formula, symmetry, system, functional, remark, result, experiment
NaCl-type SeY, -, -, PET-OMat-S (machine-learned potential), -, highest zone-centre vibration of the computed cell 200.0 cm⁻¹, -
MoSi2-type AlCr2, -, under biaxial strain of +1.6% in the (110) plane, hybrid DFT (HSE06), -, calculated band gap 0.0 eV, -
rhombohedral Br6GeK2Pb, R3, -, DFT (LDA), doubtful: it relaxed to a cell whose proportions differ from the given one's by over 8%, electron effective mass 0.48 electron masses, -
tetragonal MoNb4, I4/m, under biaxial strain of -1% in the (001) plane, hybrid DFT (HSE06), -, volume 17 Å³ per atom, -
wolframite-type ScTaO4, P2/c, -, DFT (r2SCAN), -, lattice constant a 4.816 Å; lattice constant b 5.703 Å; lattice constant c 5.125 Å; density 6.842 g/cm³; mean distance to the nearest neighbour 1.957 Å; β of the conventional cell 91.43 °, -
MgRhCu2, I4/mmm, -, DFT (r2SCAN), -, volume 13 Å³ per atom, -
orthorhombic Hg2SSe2Zn, Cmc21, -, Stillinger-Weber (force field), -, bulk modulus 64 GPa, -
RbAlBr6, P1, -, DFT-PBEsol, -, lowest optical phonon at the zone centre (negative if imaginary) 18.11 cm⁻¹; mean electronic relative permittivity 3.002; long-wavelength refractive index (mean over directions) 1.733, -
cubic CuGaZr, F-43m, -, DFT-PBEsol, without LO-TO splitting, highest zone-center phonon 241 cm⁻¹, -
monoclinic AgSe2Y, C2/m, "(010)-plane biaxial strain: +1%, cell clamped out of plane", DFT-PBEsol, -, "energy relative to the unstrained cell 1.562 meV/atom; mean in-plane stress, positive in tension 0.986 GPa", -
orthorhombic BrCsF2, Pnnm, under an applied pressure of 2 GPa, SCAN+rVV10, -, calculated band gap 3.9 eV, -
tetragonal Ba2CsF5, I4/mmm, -, rev-vdW-DF2, -, formation energy -3.6 eV per atom, -
cubic InSY3, Pm-3m, -, hybrid DFT (HSE06), -, calculated band gap 0.0 eV, -
monoclinic CuNb2Rh, C2/m, -, vdW-DF3-opt2, -, volume 15 Å³ per atom, -
γ-GaSe, R3m, -0.8% uniaxial strain along [11-20], r²SCAN+D3(BJ), -, lowest optical phonon at the zone centre (negative if imaginary) 59.27 cm⁻¹, -
trigonal ordered Mg0.25Zn0.75Se0.75Te0.25, P3m1, -, DFT (LDA), doubtful: it includes the strain energy of another functional's geometry, formation energy -0.7 eV per atom, -
tetragonal ordered Sn0.5Si0.5P, I-42d, -, vdW-DF, -, volume 24 Å³ per atom, -
NiO2F, C2221, -, PBEsol+DMFT, -, largest lasting moment of a d shell in the paramagnet 1.093 μB; largest instantaneous moment of a d shell 1.564 μB; mass enhancement of the quasiparticles 5.785, -
cubic Ba2O6PdTi, Fm-3m, -, DFT (r2SCAN), -, calculated smallest direct gap 0.873 eV, -
orthorhombic CaCs2STe, Ima2, -, DFT-PBEsol, doubtful: the cell and its end members may not have kept one structure, energy of mixing from Cs2CaTe2 and Cs2CaS2 in the Ibam structure 8.107 meV/atom, -
BeTe, P42/mnm, at 4 GPa, hybrid DFT (HSE06), -, volume 22 Å³ per atom, -
orthorhombic AsB4P2Sb, Pmm2, -, DFT (r2SCAN), doubtful: it includes the strain energy of another functional's geometry, formation energy -0.1 eV per atom, -
ferroelectric LiO3Ta, R3c, under biaxial strain of +4.5% in the (0001) plane, AK13, -, calculated smallest direct gap 4.160 eV, unstrained LiO3Ta (R3c): smallest direct gap 4.9 eV (298 K)
tetragonal HfPd6Zn, P4/mmm, under biaxial strain of +1.5% in the (001) plane, DFT (r2SCAN), -, volume 15 Å³ per atom, -